WCsO3F [Cm] was studied in r²SCAN, where its theoretical density equals 6.34 g cm⁻³ and its atomization energy per atom equals 5.61 eV per atom.
Within r²SCAN+rVV10, vanadium monoxide (VO) [Pmmn] is found to have an effective hole mass m_h* along the direction of largest mass of 17.49 m_e, a VB1–VB2 splitting at the VBM of 0.03 eV, a minimum energy separation to the next conduction band for states near the CBM of 0.00 eV and a minimum VB1–VB2 splitting over states near the VBM of 0.00 eV.